Simulation summary

## CaSc3Ni8 (space group R3m), (10-11) surface, no spin
DFT (r2SCAN) results
surface energy per unit area: 1.75 J/m2